DFT results

Within HSE06 on r2SCAN geometries, an In atom (bonded to 4 O and 1 H; to 5 O without the defect; 1.79 Å from the defect) at interstitial H (charge -1; as H on metal; nearest metals Zn at 1.7 Å, In at 1.8 Å, Zn at 2.7 Å, Zn at 2.8 Å and Zn at 2.8 Å) in amorphous In-Zn-O with In:Zn = 1:1 (remark: such values missed their lab check, which had only other elements; a learned potential made the glass; usually not the lowest form at this charge) is found to have a quadrupole coupling C_Q of ¹¹⁵In of 334 MHz.

CH2CN → CN + CH2 (gas phase) (parent molecule: cyanomethyl radical) was studied in PBE0-D3(BJ)//ωB97X-D3(BJ) (remark: not checked against measurements), where its bond dissociation energy at 0 K equals 6.13 eV.